Computed values

the loss of one H atom from adsorbed BHBr2 to the Mo(321) surface, leaving BBr2* and H* was studied in RPBE//rev-vdW-DF2 (remark: not checked against measurements), where its reaction energy (each species adsorbed separately) equals 0.10 eV.
the elementary step BH2OC(CH3)(CHC(CH3)(O))(ads) → acac(ads) + BH2(ads) on the Ru(10-11) surface (acac: acetylacetonate) was studied in RPBE//rev-vdW-DF2 (remark: not checked against measurements), where its reaction energy (each species adsorbed separately) equals -0.24 eV.